We ran GGA-PBEsol on a Ga-for-Ge substitution (GaGe) (site 4 of 6) in SnGe3 (space group P-6m2, hexagonal) (1 in 36) and found that its ΔE_sub is 0.15 eV.
When a Se-for-Te substitution (SeTe) (site 2 of 2) in Y6As2PTe3 (space group P-1, triclinic) (1 in 9) is calculated with r2SCAN+SOC (remark: doubtful: it includes the strain energy of another functional's geometry), the ΔE_sub is -0.79 eV.